Calculated properties

N diffusion along the coincidence interface of Ru(0001) with O-terminated α-quartz SiO2(0001) (commensurate 13:4 interface supercell, rotated 13.9°, SiO2 strained -0.9%/-0.9%) was studied in RPBE (remark: the same calculation in r2SCAN missed its lab check; an idealized interface; some host atoms leave their sites in the lowest form), where its solute segregation energy from the preferred site in bulk ruthenium (negative for binding) equals -1.83 eV.

the gas-phase dissociative electron attachment e⁻ + IrCp(vtms)(CO) → Ir(vtms)(CO)⁻ + Cp (vtms: vinyltrimethylsilane) was studied in B2GP-PLYP-D3(BJ)//ωB97X-D3(BJ) (remark: not checked against measurements), where its thermochemical threshold at 0 K equals 2.22 eV.